Computed values

transition-state theory on r2SCAN+rVV10 gives the reaction La-O + NH3 → La-NH2 + H-O of one molecule with one La-O bond in La2Hf2O7 glass (for cleavage of one typical La–O bond of length 2.55 Å, La center bound to 8 O, departing O bound to 1 Hf and 3 La, angles at O of 101°, 111° and 115° to the bond) (remark: not checked against measurements; a learned potential made the glass; other bonds change too; may be several orders of magnitude too high; the search is unsure in glasses with a metal; the attacked bond doesn't fully break; includes a lasting rearrangement of the glass; a higher saddle may lie on the way; no tunnelling or back reaction) a log10 of the rate per bond in s⁻¹ (in equilibrium with the gas at 1 bar, 25 °C) of -23.5.
transition-state theory on r2SCAN+rVV10 gives the reaction Ta-O + CH3OH → Ta-OCH3 + H-O of one molecule with one Ta-O bond in amorphous Ta2O5 (at one 1.84 Å bond picked as typical, with the attacked Ta bonded to 6 O, and the leaving O to 2 Ta at an angle of 145° to the bond) (remark: not checked against measurements; a learned potential made the glass; other bonds change too; the search is unsure in glasses with a metal; rough, as the saddle's unstable mode wasn't resolved; the attacked bond doesn't fully break; includes a lasting rearrangement of the glass; a higher saddle may lie on the way; the search may have missed a lower form; no tunnelling or back reaction) a log10 of the rate per bond in s⁻¹ (in equilibrium with the gas at 1 bar, 400 °C) of -11.4 and a log10 of the rate per bond in s⁻¹ (in equilibrium with the gas at 1 bar, 900 °C) of -5.4.